monoclinic HfO$_2$, defect pair of Mg substituting for Hf and Li at an interstitial site, charge 0, spin 1/2, about C1 symmetry, nucleus: Hf with 7 O at 2.08 to 2.25 Å, 2.25 Å from the atom with the most spin by HSE06 hybrid DFT (remark: this charge is never the stable one; the isotropic part lacks core polarization) → ¹⁷⁷Hf principal hyperfine coupling constant (smallest in magnitude) -13.2 MHz, ¹⁷⁷Hf principal hyperfine coupling constant (middle by magnitude) -14.1 MHz, ¹⁷⁷Hf A-tensor eigenvalue of largest magnitude -15.7 MHz
HfSiO$_4$ in No. 141, defect pair of a Si antisite on the Hf site and a vacant O site, charge +1, spin 1/2, about Cs symmetry, nucleus: Hf with 8 O at 2.10 to 2.28 Å, 3.65 Å from the atom with the most spin by HSE06 hybrid DFT (remark: this charge is never the stable one; the isotropic part lacks core polarization) → ¹⁷⁷Hf principal hyperfine coupling constant (smallest in magnitude) 27.7 MHz, ¹⁷⁷Hf principal hyperfine coupling constant (middle by magnitude) 27.8 MHz, ¹⁷⁷Hf A-tensor eigenvalue of largest magnitude 34.5 MHz